First-principles data

r²SCAN+rVV10//rev-vdW-DF2 run on AlH3Cl(ads) → AlH3(ads) + Cl(ads) on Al-terminated Al3Ti(110) (remark: this method puts whole depositions too far uphill) finished: reaction energy (each species adsorbed separately) = 0.19 eV
RPBE//r²SCAN+rVV10 run on bare Mo(110), reaction SiMe3Cl → SiMe3* + Cl* (SiMe3Cl = chlorotrimethylsilane), 1.12 nm² cell (remark: not checked against measurements) finished: reaction energy (from the separated reactants to the adsorbed products, with the surface annealed) = -0.82 eV
r²SCAN+rVV10 run on clean (0001) surface of ruthenium, reaction MoCl5 → MoCl4* + Cl* at a full inhibitor layer of acetic acid (bound by AcOH → C2H3O2* + ½ H2; 7.6 per nm²), 1.57 nm² supercell (remark: not checked against measurements; a product has no bond to the surface, and might desorb; the inhibitors move aside, over an unknown barrier) finished: reaction energy (from the separated reactants to the adsorbed products) = -0.44 eV
optB88-vdW//rev-vdW-DF2 run on the reaction CHCHCHC* → CCHCHC* + H* on Rh(111) (remark: not checked against measurements) finished: reaction energy (each species adsorbed separately) = -0.21 eV
RPBE//rev-vdW-DF2 run on reaction Ir(Cp)* + O* → Ir(cyclo[CCHCHCHCH])* + OH* on Ir(211) (remark: this method puts whole depositions too far uphill) finished: reaction energy (each species adsorbed separately) = 0.31 eV
rev-vdW-DF2 run on Al(CH3)3Cl* + WOCl3* → Al(CH3)2Cl* + WO(CH3)Cl3* on W(110) (remark: this method puts whole depositions too far uphill; a bond is so stretched that an adsorbate may be little more than its pieces) finished: reaction energy (each species adsorbed separately) = 0.85 eV
r²SCAN+rVV10 run on OH-terminated amorphous Al2O3 (7.2 OH nm⁻²), reaction OH* + APTES → C9H22NO3Si* + H2O (APTES = (3-aminopropyl)triethoxysilane), 1.11 nm² supercell (remark: not checked against measurements; one patch of a glass that a learned potential made; the slab has a lower form) finished: reaction energy (from the separated reactants to the adsorbed products) = -1.51 eV, reaction energy (from the separated reactants to the separated products) = -0.50 eV, desorption energy of the gaseous product = 1.01 eV
optB88-vdW//r²SCAN+rVV10 run on amorphous Si3N4 surface with 4.3 NH2 nm⁻² and 4.3 NH nm⁻², reaction [C2H3O2]* + HfCp(NMe2)3 → NMe2* + [C2H3O2]Hf(C5H5)(NMe2)2 (HfCp(NMe2)3 = (cyclopentadienyl)tris(dimethylamido)hafnium) at a full inhibitor layer of acetic acid (bound by AcOH + NH2* → C2H3O2* + NH3; 4.3 per nm²), less one molecule per cell,, 1.16 nm² supercell (remark: not checked against measurements; its edge-sharing tetrahedra may be unusually reactive; one patch of a glass that a learned potential made; the separated products may be too high; the slab has a lower form) finished: reaction energy (from the separated reactants to the separated products) = -0.85 eV
HSE06-D3(BJ)//r²SCAN+rVV10 run on bromine-terminated Si(111) surface, reaction H2(g) + Br* → H* + HBr(g) (exchange with a surface group; the two bonds swap partners) at a surface Si atom, 1.15 nm² surface cell (remark: not checked against measurements) finished: reaction energy (from the separated reactants to the separated products) = 0.76 eV, reaction energy (from the separated reactants to the adsorbed products, before desorption) = 0.48 eV, desorption energy of the gaseous product = 0.29 eV
optB88-vdW//r²SCAN+rVV10 run on amorphous SiO2 dried to 1.4 free OH per nm², with strained Si atoms exposed, reaction O-H* + Ru(tmm)(CO)3 → O-Ru(CO)3(tmm·H)* (Ru(tmm)(CO)3 = tricarbonyl(trimethylenemethane)ruthenium), 1.45 nm² supercell (remark: not checked against measurements; one patch of a glass that a learned potential made; the slab has a lower form) finished: reaction energy (from the separated reactants to the adsorbed products) = -1.06 eV
rev-vdW-DF2//r²SCAN+rVV10 run on TiN(100) surface without adsorbates, reaction SiMe3(NMe2) → SiMe3* + NMe2* (dissociative adsorption), 1.16 nm² surface cell (remark: not checked against measurements) finished: reaction energy (from the separated reactants to the product) = -0.25 eV, reaction energy (from the separated reactants to the product, at the best site found) = -0.65 eV
rev-vdW-DF2//r²SCAN+rVV10 run on Re(0001) with 3.8 F per nm² on its terrace, etch step *ReF5 + *F → ReF6(g) (the Re is an adatom, and takes F from the terrace), 1.05 nm² cell (remark: not checked against measurements; the open-shell product is less sure) finished: reaction energy (to the separated products) = 2.79 eV
optB88-vdW//rev-vdW-DF2 run on CH3CH* dissociation to CH3C* + H* at the (111) surface of copper (remark: not checked against measurements) finished: reaction energy (each species adsorbed separately) = 0.21 eV
rev-vdW-DF2 run on the reaction CH2CCH* → CH2* + CHC* on Si-terminated NiSi2(111) (remark: not checked against measurements) finished: reaction energy (each species adsorbed separately) = 1.14 eV
RPBE//rev-vdW-DF2 run on reaction Mo((CH3)3CN)2(N(CH3)2)2* → Mo((CH3)3CN)2(N(CH3)2)* + N(CH3)2* on Si-terminated hexagonal MoSi2(10-11) (remark: this method puts whole depositions too far uphill) finished: reaction energy (each species adsorbed separately) = -1.97 eV
optB88-vdW//rev-vdW-DF2 run on elementary step CH3NH* → CH2NH* + H* at the Co/Si-terminated (110) surface of CoSi2 (remark: not checked against measurements) finished: reaction energy (each species adsorbed separately) = 0.43 eV
optB88-vdW//rev-vdW-DF2 run on Mo(C6H6)(NH2)* dissociation to Mo(NH2)* + C6H6* on β-Mo2N(001) (Mo/N termination) (remark: this method puts whole depositions too far uphill) finished: reaction energy (each species adsorbed separately) = -0.33 eV
RPBE//rev-vdW-DF2 run on the reaction CH3CH2CHC* → CH3CHCHC* + H* on Al-terminated RuAl(100) (remark: not checked against measurements) finished: reaction energy (each species adsorbed separately) = 0.06 eV
optB88-vdW//rev-vdW-DF2 run on the reaction Nb(CH3O)2* → Nb(CH3O)* + CH3O* on Si-terminated NbSi2(10-12) (remark: this method puts whole depositions too far uphill) finished: reaction energy (each species adsorbed separately) = -0.29 eV